First-principles data

Compound, System, Functional, Remark, Mean energy of the majority-spin W d level in the conduction band (above the valence band edge) [eV], Bottom of the majority-spin W d level in the conduction band (above the valence band edge) [eV], Top of the majority-spin W d level in the conduction band (above the valence band edge) [eV], Filling of the majority-spin W d level in the conduction band [%], Share on W of the majority-spin W d level in the conduction band [%]
"MgZnO₂ (Pmc21) with W replacing 12.5% of the Mg atoms, i.e. 2.6×10²¹ W atoms per cm³", "ordered alloy, periodic array of neutral dopants, at the undoped r2SCAN lattice, no spin-orbit coupling", HSE06 on r2SCAN geometries, not checked against measurements; the host is distorted throughout the cell, 6.11, 5.63, 6.97, 0.0, 49